First-principles data

HSE06 predicts that Cs4Na4Tl4Bi3Sb (space group R3m) has a formation energy from the elements of -0.33 eV per atom.
PBEsol predicts that Cs<sub>6</sub>TaNbPo<sub>8</sub> (space group P-43m) has a formation energy from the elements of -0.53 eV per atom.
PET-OMat-S (machine-learned potential) gives the Y-Rh-Ni compound Y<sub>3</sub>RhNi (space group P2<sub>1</sub>/m) a formation energy from the elements of -0.53 eV per atom.
SCAN+rVV10 gives MgZnSi2P4 (space group I-4) a formation energy from the elements of -0.43 eV per atom.